DFT results

According to DFT-LDA, a 2D sheet of InGa2TeSe2 (+1% uniaxial strain in its plane, at right angles to a shortest lattice vector) (remark: doubtful) has a VBM depth below vacuum of 5.25 eV.